First-principles data

* hydrogenated amorphous silicon-carbon alloy (a-SiC:H) with 42 at.% H (model composition Si40C44H60), reaction Si-C + HBr → Si-Br + H-C of one molecule with one Si-C bond, at the bond giving the lowest saddle point located: r²SCAN on r²SCAN+rVV10 geometries (remark: barely checked against measurements; the glass is a bond-switching model; probably about 0.2 eV too low, to judge by coupled cluster on molecules; counts from a state in which the molecule or bond has already parted; the molecule is no longer intact at the start) reaction barrier measured from the molecule's most stable state beside the bond 0.51 eV
* amorphous GaZnO_x (Ga/Zn = 1/5), O atom (bonded to 1 Ga and 2 Zn; to 1 Ga and 3 Zn without the defect; 3.77 Å from the defect) at interstitial H (charge -1; as a hydroxyl; nearest metals Zn at 2.4 Å, Zn at 2.6 Å, Zn at 2.7 Å, Zn at 2.7 Å and Zn at 2.7 Å): r2SCAN (remark: such values missed their lab check; a learned potential made the glass; metals trap two of the electrons, and in HSE06 such forms are almost never as stable as charge +1; includes a lasting rearrangement of the glass) nuclear quadrupole coupling constant C_Q of ¹⁷O 4.31 MHz, quadrupolar asymmetry 0.43